Calculated properties

rhombohedral Ba3Sr3SnGeO2 (space group R-3m)
functional: OFR2
volume: 28.3 A^3/atom

tetragonal YCu4Zn2 (space group I4/mmm)
functional: PET-OMAD-S (machine-learned potential)
volume: 14.2 A^3/atom

tetragonal TaRh2Al (space group I4/mmm)
functional: PBEsol
volume: 14.6 A^3/atom

MgZn2-type KAg2
functional: PET-MAD-S 1.6 (machine-learned potential)
volume: 24.1 A^3/atom

monoclinic Mg2Cd3S2Se3 (space group Cm)
functional: PBEsol
volume: 25.8 A^3/atom

tetragonal ZrTiPt2Pd4 (space group P4/mmm)
functional: r²SCAN+SOC
volume: 15.5 A^3/atom

tetragonal RbCl2F (space group P4/mmm)
functional: PBEsol
volume: 26.5 A^3/atom

monoclinic Pt2Pd5 (space group C2/m)
functional: PBEsol
volume: 14.7 A^3/atom

TaMo6 (space group R-3)
functional: PBEsol
volume: 15.6 A^3/atom

tetragonal DyBiV2O8 (space group I-4m2)
functional: r2SCAN
volume: 13.9 A^3/atom

monoclinic Ni6Ag2CoCu3Sn4 (space group Cm)
functional: r2SCAN
remark: doubtful
volume: 14.0 A^3/atom

monoclinic CuAl11 (space group C2/m)
functional: SevenNet-l3i5 (machine-learned potential)
volume: 16.0 A^3/atom

trigonal PdNiIn2Bi (space group P3m1)
functional: r2SCAN
volume: 20.6 A^3/atom

monoclinic Pd2Ge2S4TeSe (space group Cm)
functional: r²SCAN+rVV10
volume: 23.4 A^3/atom

orthorhombic ScNi2Pt3 (space group Cmmm)
functional: r2SCAN
volume: 15.4 A^3/atom

Bi8Se5STe6 (space group Pm)
functional: rev-vdW-DF2
volume: 31.5 A^3/atom